Simulation summary

* orthorhombic MgCa4Te5 in #71: HSE06 mass density 4.379 g/cm^3, mean nearest-neighbour distance 3.108 angstrom, unit cell dimension a 4.436 angstrom, b-axis lattice constant 6.323 angstrom, lattice parameter c 22.24 angstrom, mean bond length at the Te site for 6-fold coordination 3.149 angstrom
* orthorhombic Cd2BaS3 in #71: r²SCAN mass density 5.187 g/cm^3, mean nearest-neighbour distance 2.728 angstrom, unit cell dimension a 4.015 angstrom, b-axis lattice constant 6.050 angstrom, lattice parameter c 12.08 angstrom, ⟨d_NN⟩ (Cd site, 6-fold coordination) 2.838 angstrom
* NaBaCaAgBr6 in R3: r²SCAN mass density 3.982 g/cm^3, mean nearest-neighbour distance 2.898 angstrom, unit cell dimension a 7.478 angstrom, lattice parameter c 20.34 angstrom, mean bond length at the Ca site for 6-fold coordination 2.920 angstrom, mean bond length at the Ba site for 6-fold coordination 3.231 angstrom
* cubic Fe4VMg in #216: r²SCAN (remark: doubtful) mass density 6.175 g/cm^3, mean nearest-neighbour distance 2.550 angstrom, unit cell dimension a 6.849 angstrom, ⟨d_NN⟩ (V site, 16-fold coordination) 2.872 angstrom
* orthorhombic ClF5 in #36: r²SCAN+D3(BJ) mass density 2.592 g/cm^3, mean nearest-neighbour distance 1.661 angstrom, unit cell dimension a 6.152 angstrom, b-axis lattice constant 7.113 angstrom, lattice parameter c 7.640 angstrom, ⟨d_NN⟩ (Cl site, 5-fold coordination) 1.672 angstrom
* trigonal Al4CuRh in #156: r²SCAN mass density 5.179 g/cm^3, mean nearest-neighbour distance 2.608 angstrom, unit cell dimension a 2.796 angstrom, lattice parameter c 13.00 angstrom, ⟨d_NN⟩ (Rh site, 12-fold coordination) 2.684 angstrom
* orthorhombic CuMo3Ti4 in #47: r²SCAN mass density 7.335 g/cm^3, mean nearest-neighbour distance 2.654 angstrom, unit cell dimension a 3.170 angstrom, b-axis lattice constant 4.507 angstrom, lattice parameter c 8.601 angstrom, ⟨d_NN⟩ (Cu site, 8-fold coordination) 2.724 angstrom
* monoclinic ordered Rb0.5K0.5PF4 in #5: r²SCAN mass density 2.727 g/cm^3, mean nearest-neighbour distance 1.878 angstrom, unit cell dimension a 10.95 angstrom, lattice parameter c 8.281 angstrom, ⟨d_NN⟩ (P site, 4-fold coordination) 1.699 angstrom
* monoclinic In3Si2Bi2 in #12: PBEsol mass density 7.426 g/cm^3, mean nearest-neighbour distance 2.699 angstrom, unit cell dimension a 18.17 angstrom, b-axis lattice constant 4.024 angstrom, lattice parameter c 5.010 angstrom, β (conventional cell) 92.05 deg
* orthorhombic Zn2MgO3 in #31: r²SCAN mass density 4.760 g/cm^3, mean nearest-neighbour distance 1.967 angstrom, unit cell dimension a 3.225 angstrom, b-axis lattice constant 9.646 angstrom, lattice parameter c 4.554 angstrom, ⟨d_NN⟩ (O site, 4-fold coordination) 1.972 angstrom
* monoclinic ordered SbScSe0.5S1.5Te in #8: r²SCAN+D3(BJ) mass density 4.814 g/cm^3, mean nearest-neighbour distance 2.652 angstrom, unit cell dimension a 19.21 angstrom, b-axis lattice constant 3.892 angstrom, lattice parameter c 7.081 angstrom, β (conventional cell) 95.51 deg
* rhombohedral CuBaSi2 in #166: r²SCAN mass density 4.974 g/cm^3, mean nearest-neighbour distance 2.645 angstrom, unit cell dimension a 4.008 angstrom, lattice parameter c 18.50 angstrom, ⟨d_NN⟩ (Cu site, 6-fold coordination) 2.423 angstrom